First-principles data

[PBEsol] monoclinic WSrO4 (P2/c, #13), (010) face, 11.6 Å film: E_vac − E_CBM = 3.00 eV
[WC] orthorhombic ZnBeS2 (Pna21, #33), (100) face, 9.3 Å film: E_vac − E_CBM = 3.14 eV
[r²SCAN] triclinic V4CaO8 (P1, #1), neutral oxygen self-interstitial (O_i), 26-atom cell: electronic DOS in a window of about ±0.4 eV centered on the Fermi energy = 0.270 states/eV per atom, spin polarization near EF = 97.84 %, net spin magnetic moment per cell = 10 μ_B, largest atomic spin magnetic moment = 1.318 μ_B
[HSE06] InGa3Al2N6 (C2), (100) surface, 4.8 Å film: ⟨dNN⟩ = 1.848 Å, height difference between the highest and lowest nuclei in the film = 3.462 Å, shortest interatomic distance = 1.790 Å
[rMS-RPBEl] cubic Cu2LiSi (Fm-3m, #225), (110) face, 4.0 Å film: theoretical electronic band gap = 0.00 eV
[sX-LDA] Mg5Cu, (10-10) film, about 9 Å thick ({11-20} on the underlying hexagonal axes): electronic DOS in a window of about ±0.2 eV centered on the Fermi energy = 0.448 states/eV per atom
[PBEsol] rhombohedral BiAs3 (R-3m, #166): unit cell dimension a = 7.999 Å, c lattice constant = 10.97 Å, mass per unit volume = 7.106 g/cc, ⟨dNN⟩ = 2.588 Å, shortest interatomic distance = 2.512 Å
[optB88-vdW] rhombohedral Al4Co2Ir (R-3m, #166), neutral interstitial nitrogen atom (N_i), 28-atom cell, from the pure elements (remark: doubtful: it includes the strain energy of another functional's geometry): energy of formation = 0.45 eV
[LDA] monoclinic Al2GaIn3P6 (Cm, #8), neutral phosphorus vacancy (V_P) (site 2 of 6), 36-atom cell, from the pure elements (remark: doubtful: it includes the strain energy of another functional's geometry): energy of formation = 3.33 eV
[rev-vdW-DF2] BiSb7S12 (Pm): E_form = -0.40 eV atom⁻¹
[LDA] orthorhombic NiRhMo2 (Pmmm, #47), (110) face, 4.4 Å film (remark: doubtful: it includes the strain energy of another functional's geometry): surface formation energy = 2.72 J m-2
[HSE06] KNaGdTaO5 (P4/nmm): theoretical largest spacing between adjacent energy levels near the Fermi level = 4.875 eV, theoretical gap between the highest occupied and lowest unoccupied levels = 4.875 eV, largest atomic spin magnetic moment = 6.955 μ_B
[WC] TiAl3-type Pd3In (I4/mmm), Li substituting for In, 1 in 8 (remark: doubtful: it includes the strain energy of another functional's geometry): ΔE_sub = 1.20 eV
[HSE06] NiRb2Sb2, film, in (100) orientation,, about 7 Å thick (on the ordered crystal's own axes), with Bi for the outermost Sb: theoretical electronic band gap = 0.96 eV
[PBEsol0] tetragonal YLiF4 (I41/a, #88), neutral yttrium vacancy (V_Y), 24-atom cell (remark: doubtful: the cell, or its vacuum, may be too small for this result): theoretical largest spacing between adjacent energy levels near the Fermi level = 6.087 eV, theoretical gap between the highest occupied and lowest unoccupied levels = 3.831 eV; vs experiment: undoped YLiF4 (scheelite, I41/a): band gap = 10.0 eV
[PBEsol] beta-MoMgO4, zinc substitutional on magnesium (Zn_Mg) (site 2 of 2), 1 in 4: strong optical absorption onset E_onset at 10 μm⁻¹ = 3.950 eV, reflectivity at 589 nm = 14.68 %, RI at 589 nm = 2.242, Im(ñ) at 589 nm = 0.000, RI at 193 nm = 2.270
[WC] MgZn2S3 (Imm2), (010) surface, 11.6 Å film: E_vac − E_CBM = 3.90 eV
[r²SCAN+rVV10] MgC2 (P42/mnm), Te substituting for Mg, 1 in 8 (remark: doubtful: it includes the strain energy of another functional's geometry): ΔE_sub = 5.56 eV
[HSEsol] orthorhombic Ga4AlZn2Ba (Immm, #71) (remark: doubtful: it includes the strain energy of another functional's geometry): energy relative to the composition-weighted average of BaZn2Al5 and BaZn2Ga5 in their Immm forms = -8.771 meV per atom
[PBEsol] zinc-blende AlAs, bismuth substitutional on arsenic (Bi_As), 1 in 27: ΔE_sub = 1.54 eV
[PBEsol] orthorhombic Sn2AgAu3 (Cmcm, #63), (100) face, 12.0 Å film: electronic DOS in a window of about ±0.2 eV centered on the Fermi energy = 0.316 states/eV per atom
[optB88-vdW] Zr2TaNbNi4Ge8 (I4mm): electronic DOS in a window of about ±0.4 eV centered on the Fermi energy = 0.625 states/eV per atom
[vdW-DF2] rhombohedral B4P2AsSb (R3m, #160): mh* (harmonic average over directions) = 0.324 m_0
[BLYP] orthorhombic Sc2SrO4 (Cmcm, #63), neutral scandium vacancy (V_Sc), 42-atom cell: theoretical largest spacing between adjacent energy levels near the Fermi level = 2.668 eV, theoretical gap between the highest occupied and lowest unoccupied levels = 0.000 eV